DFT results

According to r2SCAN+rVV10, HfTe6TiZr in P3m1 has a mean atomic volume of 29.5 Å3/atom.